DFT results

| formula | case | method | remark | share of the conduction band edge on Cl [%] | spin splitting of the conduction band edge (minority minus majority) [eV] |
|---|---|---|---|---|---|
| Cl-doped 2H-WS<sub>2</sub> (P63/mmc) with 1% of S sites substituted (3.7×10²⁰ cm⁻³) | bulk layered crystal, periodic array of neutral dopants, at the undoped r2SCAN+rVV10 lattice, site symmetry m, no spin-orbit coupling | r²SCAN on r²SCAN+rVV10 geometries | not checked against measurements; another form is close in energy, and other methods may prefer it | 1.7 | -0.008 |